Ca8PtZn2 (C2/m) by r2SCAN -> states at the Fermi level 1.05 per eV per atom